Calculated properties

- Hf1 Rh6 Ti1 (space group P4/mmm, no. 123), +1.2% biaxial strain in the (001) plane: r2SCAN cell parameter a 5.550 angstrom, cell parameter along the c axis 3.808 angstrom, crystallographic density Dx 11.94 g/cc, mean distance to the closest neighbouring atom 2.716 angstrom, minimum first-shell distance around Hf 2.772 angstrom, longest Hf–X distance (X = first-shell neighbor) 2.775 angstrom
- N1 Ti2 Zr1 (space group Cmmm, no. 65): PBEsol cell parameter a 4.608 angstrom, lattice parameter b 8.422 angstrom, cell parameter along the c axis 3.035 angstrom, crystallographic density Dx 5.667 g/cc, mean distance to the closest neighbouring atom 2.104 angstrom
- Cr1 Cu3 Pt4 (space group I4/mmm, no. 139): PBEsol cell parameter a 3.851 angstrom, cell parameter along the c axis 14.43 angstrom, crystallographic density Dx 15.87 g/cc, mean distance to the closest neighbouring atom 2.631 angstrom
- InAl3Sb2As2 (space group R3m): HSE06 cell parameter a 4.247 angstrom, cell parameter along the c axis 41.95 angstrom, crystallographic density Dx 4.478 g/cc, mean distance to the closest neighbouring atom 2.564 angstrom, minimum first-shell distance around Al 2.466 angstrom, longest Al–X distance (X = first-shell neighbor) 2.667 angstrom
- fluorine (space group Cmce, no. 64), at 2 GPa: HSE06+D3 cell parameter a 4.863 angstrom, lattice parameter b 3.313 angstrom, cell parameter along the c axis 6.484 angstrom, crystallographic density Dx 2.416 g/cc, mean distance to the closest neighbouring atom 1.388 angstrom, minimum first-shell distance around F 1.388 angstrom [measured: F2 (solid) at ambient pressure: density 1.9 g/cm³]
- HfSe3 (space group Cmcm), +0.5% biaxial strain in the (010) plane: HSE06+D3 cell parameter a 5.392 angstrom, lattice parameter b 19.28 angstrom, cell parameter along the c axis 3.729 angstrom, crystallographic density Dx 7.116 g/cc, mean distance to the closest neighbouring atom 2.522 angstrom, minimum first-shell distance around Hf 2.699 angstrom
- Ga4 Hf1 Zn2 Zr1 (space group I4/mmm, no. 139): r2SCAN cell parameter a 5.730 angstrom, cell parameter along the c axis 7.953 angstrom, crystallographic density Dx 8.641 g/cc, mean distance to the closest neighbouring atom 2.838 angstrom, minimum first-shell distance around Hf 2.838 angstrom, longest Hf–X distance (X = first-shell neighbor) 2.865 angstrom
- Fe1 Na1 P1 (space group P4/nmm, no. 129), at 1.5 GPa: r2SCAN cell parameter a 3.753 angstrom, cell parameter along the c axis 6.527 angstrom, crystallographic density Dx 3.967 g/cc, mean distance to the closest neighbouring atom 2.430 angstrom, minimum first-shell distance around Na 2.899 angstrom, longest Na–X distance (X = first-shell neighbor) 3.753 angstrom
- Bi1 Na2 Rb1 (space group Pmmn, no. 59): PBEsol cell parameter a 5.466 angstrom, lattice parameter b 7.240 angstrom, cell parameter along the c axis 7.552 angstrom, crystallographic density Dx 3.783 g/cc, mean distance to the closest neighbouring atom 3.385 angstrom
- VAlF5 (space group Immm): r2SCAN cell parameter a 3.537 angstrom, lattice parameter b 6.187 angstrom, cell parameter along the c axis 7.595 angstrom, crystallographic density Dx 3.455 g/cc, mean distance to the closest neighbouring atom 1.826 angstrom
- Al1 Bi1 Ga1 N1 (space group Pmn2₁, no. 31): r2SCAN+D3(BJ) cell parameter a 3.191 angstrom, lattice parameter b 9.425 angstrom, cell parameter along the c axis 5.252 angstrom, crystallographic density Dx 6.723 g/cc, mean distance to the closest neighbouring atom 2.126 angstrom, minimum first-shell distance around N 1.873 angstrom
- Ag8 In5 Ni1 (space group Amm2, no. 38), -1% biaxial strain in the (001) plane: r2SCAN cell parameter a 4.557 angstrom, lattice parameter b 3.079 angstrom, cell parameter along the c axis 36.76 angstrom, crystallographic density Dx 9.631 g/cc, mean distance to the closest neighbouring atom 2.844 angstrom, minimum first-shell distance around Ni 2.864 angstrom